DFT results

Crystal & Symmetry & System & Functional & Remark & Result \\
\hline
RuOF₂(a) → RuOF(a) + F(a) on the Ru(0001) facet & - & - & optB88-vdW//rev-vdW-DF2 & this method puts whole depositions too far uphill & reaction energy (each species adsorbed separately) -0.19 eV \\
(111) surface of TiN with a full oxygen overlayer where the next nitrogen layer would lie and hydrogen on every third oxygen atom & - & N atom (bonded to 2 H and 2 C) of intact adsorbed HNMe2, coverage 1.08 per nm² & PBEsol ΔSCF on r²SCAN+rVV10 geometries & its lab check passed, but had no case like this; an idealized termination; at best metastable, as a reacted form is lower; the hole is probably overscreened in this small cell & core-level N 1s binding energy (from the Fermi level, calibrated to one measured line) 401.70 eV; core-level N 1s binding-energy shift (relative to the substrate's own line) 4.26 eV \\
nickel monoaluminide & #221 & step (edge ∥ [011]) on the (100) surface (Al termination), unreconstructed, one layer high, from the vicinal (2 -1 1) surface with terraces 4.0 Å wide, second lowest-energy edge termination in PBEsol at midway chemical potentials, whose least coordinated atom is Ni with 8 neighbours, with 1 fewer Al atom per period than the crystal and its terraces would have & r²SCAN+rVV10 on rescaled PBEsol geometries & this method missed its lab check & step formation energy per period (chemical potentials midway between the pure elements' limits) 606 meV; step formation energy per length (chemical potentials midway between the pure elements' limits) 150.1 meV/Å; step formation energy per period (Ni-rich, at pure Ni's chemical potential) -82 meV; step formation energy per period (Al-rich, at pure Al's chemical potential) 1295 meV \\
gaseous CH3C(O)OC(CH3)2 & - & - & ωB97M-V//ωB97X-D3(BJ) & not checked against measurements & adiabatic ionization energy 6.20 eV \\
CH3CH(CH2)NCH adsorbed on Al/Co-terminated CoAl(110) & - & - & r²SCAN+rVV10//rev-vdW-DF2 & the same calculation in rev-vdW-DF2 missed its lab check; the slab's lower magnetic state isn't used & formation energy (against CH4(g), NH3(g) and H2(g)) 3.07 eV \\
TiF₄ + (CH₃)₂NNH₂ → Ti(CH₃N(CH₃)NH)F₃ + HF (protonolysis, gas phase) & - & - & ωB97X-D3(BJ) & - & reaction entropy at 298 K and 1 bar -16.0 J/(mol K); zero-point contribution to the reaction enthalpy -10.0 kJ/mol \\
aqueous-phase Si-Si bond-breaking reaction of HF₂⁻ with SiH₂-SiH₂ in cyclic SiH₂(SiH₂)₄ (a model compound for amorphous Si) & - & 3 further explicit waters, etchant at 1 mol/L, associative path & LC-ωPBE-D3(BJ)/SMD//B3LYP-D4 & this method missed its lab check; no saddle was found, so a constrained structure stands in for it & Gibbs energy of the third transition state relative to the separated reactants (Si-F forms and 2 H transfers, 25 °C) 104.4 kJ/mol \\
Ga-Zn-O in the amorphous phase (Ga:Zn at. ratio 2:1) & - & O atom (bonded to 2 Ga and 1 Zn; 2.70 Å from the defect) at an O vacancy holding one H (charge -1; as H on metal; the missing O was bonded to 2 Ga and 1 Zn; nearest metals Ga at 1.3 Å, Ga at 2.0 Å, Zn at 2.1 Å, Ga at 3.1 Å and Ga at 3.3 Å) & r2SCAN meta-GGA & not checked against measurements; a learned potential made the glass; metals trap two of the electrons, and in HSE06 such forms are almost never as stable as charge +1; without the cell's charged background, about 0.2 eV higher per unit of positive charge; with the core hole its sign may differ & initial-state O 1s binding-energy shift (relative to its element's mean in the defect-free film) -0.12 eV; initial-state O 1s binding-energy shift (relative to the same atom without the defect) -0.13 eV \\
clean RuAl(110) surface & - & O atom (bonded to H and C, and to Ru of the surface) of intact adsorbed EtCOOH, coverage 1.00 per nm² & r²SCAN ΔSCF on r²SCAN+rVV10 geometries & not checked against measurements & core-level O 1s binding-energy shift (relative to O bonded to H and C in gaseous EtCOOH, after adding the adsorbate-free surface's work function) -2.07 eV; initial-state part of the O 1s shift (relative to O bonded to H and C in gaseous EtCOOH, after adding the adsorbate-free surface's work function) 1.08 eV; final-state (screening) part of the O 1s shift (relative to O bonded to H and C in gaseous EtCOOH, after adding the adsorbate-free surface's work function) -3.15 eV \\
the fcc Ir(111) / D513 Ni2Al3(11-20) junction & - & listed from the bottom up, matched at 11:2 surface cells, strained by up to 2.6%, each crystal's close-packed rows turned from the last one's by 2° & r2SCAN meta-GGA & an idealized interface & interlayer spacing (between the lower Ir and the upper Ni2Al3) 2.13 Å; shortest Ir-Al distance (between the lower Ir and the upper Ni2Al3) 2.48 Å; shortest Ir-Ni distance (between the lower Ir and the upper Ni2Al3) 2.49 Å \\
Hf₀.₅Zr₀.₅O₂:Ti (Pca2₁, Ti on 12.5% of cation sites) & - & (001) film at +2% biaxial strain, one quasi-random Hf14Zr14Ti4O64 cell, single domain, axis 1 the long one and 3 along the polarization as counted from fluorite & r²SCAN+rVV10 & not checked against measurements & elastic constant C11 109 GPa; elastic constant C22 332 GPa; elastic constant C33 333 GPa; elastic constant C23 87 GPa; elastic constant C13 10 GPa; elastic constant C12 6 GPa \\
rutile-structured TiO₂ & - & (001) film clamped to the lattice of RuO2, space group P42/mnm & DFT (PBEsol) & not checked against measurements & strain energy relative to the stress-free cell 56.3 meV per formula unit; mean in-plane stress (positive if tensile) -11.0 GPa; imposed biaxial strain (positive if tensile) -2.77 % \\
hydroxylated rutile SnO2(110), with 4.7 terminal OH and 4.7 bridging OH per nm², after replacing 7.0 OH per nm² by F & - & reaction OH(surface) + 1/2 F2(g) → F(surface) + 1/2 O2(g) + 1/2 H2(g), 1.29 nm² cell & RPBE//r²SCAN+rVV10 & not checked against measurements; sensitive to the slab's thickness & mean reaction energy (from zero up to this coverage) -0.52 eV \\
wurtzite Al₀.₆₇Sc₀.₃₃N containing 8.33 at.% gallium relative to total cations & - & stress-free, one quasi-random Al28Sc16Ga4N48 cell & DFT (PBEsol) & - & longitudinal sound speed along c at open circuit 8.20 km/s \\
bare, unpassivated (0001) surface of the α polymorph of Al₂O₃ & - & C atom (bonded to 3 H and O) of intact adsorbed MeOH, coverage 0.73 per nm² & HSE06 ΔSCF on r²SCAN+rVV10 geometries & not checked against measurements & core-level C 1s binding-energy shift (relative to C bonded to 3 H and O in gaseous MeOH) 0.30 eV \\
clean (110)-oriented InP surface & - & reaction PH2C(CH3)3(g) → PHC(CH3)3* + H* (dissociative adsorption; PHC(CH3)3 goes to the In atom and H to the P atom) at two top atoms that surface each other across a trough (bare In and bare P), 1.47 nm² cell & r²SCAN+rVV10 & charges from the smooth valence density & total Bader charge of the atoms that came from the gas (at the transition state) -0.18 e; total Bader charge of the atoms that came from the gas (with the products adsorbed) -0.68 e \\
cubic aluminum phosphide & - & antimony atom occupying a phosphorus lattice site, neutral, 1e20 defects/cm³ & r²SCAN + T-matrix and Boltzmann transport & this method missed its lab check & lattice thermal conductivity at 300 K (with only the defect's mass change) 47.0 W/(m K); lattice thermal conductivity at 300 K (with only the defect's force-constant change) 87.4 W/(m K) \\
antiparallel bilayer of PtSe2 on HfS2 with its upper layer shifted 1/6 of the cell's long diagonal from AbC CbA stacking & - & sites lettered from the bottom, anions in capitals, strained to a common lattice, AbC AcB is at 1/3 & r²SCAN+rVV10 & not checked against measurements & energy relative to AbC AcB stacking 47.48 meV per unit cell; interlayer spacing between the facing atomic planes 3.443 Å; electrostatic potential step (vacuum above minus below) 67.4 mV \\
Ti2Pd3 & Cmcm & r2SCAN structure, axes c < b < a & HSE06 + Boltzmann transport with a constant mean free path & the same calculation in r2SCAN missed its lab check; the mean Hall coefficient's sign depends on the scattering that is assumed & ordinary weak-field Hall coefficient at 295 K (negative if electron-like) (field along a) 0.531 ×10⁻¹⁰ m³/C; ordinary weak-field Hall coefficient at 295 K (negative if electron-like) (field along b) 5.53 ×10⁻¹⁰ m³/C; ordinary weak-field Hall coefficient at 295 K (negative if electron-like) (field along c) 1.88 ×10⁻¹⁰ m³/C; ordinary weak-field Hall coefficient at 295 K (negative if electron-like) (averaged over directions) 2.65 ×10⁻¹⁰ m³/C \\
P atom occupying one Al site at a Σ11 (113)/[11̄0] symmetric tilt grain boundary in Cu3Au-type Al₃Sc & - & substituting for Al 2.6 Å from the boundary plane, one solute atom per 1.11 nm² & r2SCAN meta-GGA & not checked against measurements & segregation energy from a substitutional site in bulk Al3Sc (negative if bound) -0.47 eV \\
substitutional Mo on the W site with an adjacent H adatom in freestanding single-layer 2H-WSe₂ & - & - & dielectric-dependent range-separated hybrid r²SCAN & the same atoms are lower as another defect; such values missed their lab check & transition level above valence band (+1/0) 1.00 eV; transition level below conduction band (+1/0) 1.57 eV; transition level relative to the vacuum level (+1/0) -4.76 eV; transition level above valence band (0/-1) 1.97 eV; transition level below conduction band (0/-1) 0.60 eV; transition level relative to the vacuum level (0/-1) -3.79 eV \\
gaseous tris(dimethylamido)aluminium dimer ([Al(NMe2)3]2) & - & C atom (bonded to 3 H and N; C-N 1.48 Å; one of 4 alike), isolated molecule & r²SCAN+rVV10 & - & bond length C-H 1.09 Å \\
a-InGaZnO₄ & - & In atom (bonded to 5 O at 2.06 to 2.34 Å), defect-free, quenched sample 5 & r²SCAN with semicore states & such values missed their lab check, which had only other elements; a learned potential made the glass & quadrupole coupling C_Q of ¹¹⁵In 226 MHz \\
4H-SiC(0001), with one H on each top Si atom & - & etch step (*C)3SiH + HCl(g) → (*C)3SiCl + H2(g) (HCl replacing H), 0.98 nm² cell & r²SCAN+rVV10 & on the hexagonally stacked one of this polytype's two terraces & length of the new Si-Cl bond in the product 2.07 Å \\
gas-phase reaction cyclo[CH2CH2CH2CH2CH2CH2CH2CH2] → cyclo[CH2CH2CH2CH2CH2CH2CHCH] + H2 & - & - & transition-state theory on PBE0-D3(BJ) with Lindemann falloff & the same calculation in ωB97M-V missed its lab check on main-group rates & log10 of the rate constant in s⁻¹ (300 °C, in 100 Pa of N2) -29.2 \\
Mo(110), with half a layer of O in threefold hollows (2×1) & - & F atom (bonded to 3 Mo of the surface) of reacted HF (split into F (on Mo) and H (on Mo)), coverage 0.89 per nm² & RPBE ΔSCF on r²SCAN+rVV10 geometries & not checked against measurements; other products may be lower & core-level F 1s binding-energy shift (relative to F bonded to H in gaseous HF, after adding the adsorbate-free surface's work function) -4.74 eV \\
Ca₄Pd₄Si₃ & #15 & r2SCAN structure, axes b < c < a & r²SCAN with spin–orbit coupling + Boltzmann transport with a constant mean free path & not checked against measurements & transverse orbital magnetoresistance Δρ/ρ (averaged over three axes, with field times mean free path at 100 T nm) 4.9 %; transverse orbital magnetoresistance Δρ/ρ (averaged over three axes, with field times mean free path at 1000 T nm) 120 %; longitudinal orbital magnetoresistance Δρ/ρ (averaged over three axes, with field times mean free path at 100 T nm) 2.7 %; longitudinal orbital magnetoresistance Δρ/ρ (averaged over three axes, with field times mean free path at 1000 T nm) 48 % \\
NHNH on the (111) surface of nickel & - & - & r²SCAN+rVV10//rev-vdW-DF2 & the same calculation in rev-vdW-DF2 missed its lab check & adsorption energy (negative if bound) -2.29 eV; formation energy (against NH3(g) and H2(g)) 1.29 eV \\
ordinary-density a-SiO₂ constructed with a bond-switching algorithm & - & one Kr atom, at one cell's lowest site, centred 3.6 Å from the nearest atom of the undisturbed glass, closest contact Kr to O 3.61 Å & PBE0-D3(BJ) on r²SCAN+rVV10 geometries & not checked against measurements; the glass is a bond-switching model & solution energy (from the free gas, negative if bound) -0.33 eV \\
clean (0001) surface of cobalt & - & reaction Ru(EtCp)2 → C14H17Ru* + H* (by C-H scission; Ru(EtCp)2 = bis(ethylcyclopentadienyl)ruthenium) at a full inhibitor layer of butanethiol (bound by BuSH → C4H9S* + ½ H2; 6.1 per nm²), 1.47 nm² cell, gas at 10 Pa & transition-state theory on optB88-vdW//r²SCAN+rVV10 & not checked against measurements; a surface atom is drawn up, over an unknown barrier; from a constrained structure, not a true saddle; with estimated vibrations & Arrhenius activation energy of the reaction from the adsorbed state (250 °C) 4.87 eV; log10 of the rate constant of the reaction from the adsorbed state in s⁻¹ (250 °C) -33.9; log10 of the reaction probability per collision (250 °C) -46.6 \\
pristine rhodium (111) substrate & - & reacted SiH2Cl2 (split into Cl2Si (on Rh) and 2 × H (on Rh)), coverage 1.01 per nm² & r²SCAN on r²SCAN+rVV10 geometries & other products may be lower & work function with the adsorbate 5.22 eV \\
W(001)/orthorhombic Hf₀.₅Zr₀.₅O₂/W(001) stack with 6.0 extra O atoms per nm² & - & W atom (bonded to 2 O at 2.04 to 2.07 Å and 6 W at 2.64 to 3.12 Å; in the electrode's outer plane that the polarization points towards) in a stack & LAK ΔSCF on r²SCAN geometries & atoms' shifts narrowly missed their lab check; one small model of the interface; the stack has a lower, rebuilt form & core-level W 4f7/2 binding energy (from the Fermi level, calibrated to one measured line) 31.38 eV; core-level W 4f binding-energy shift (relative to the mean line inside the electrode) 0.35 eV \\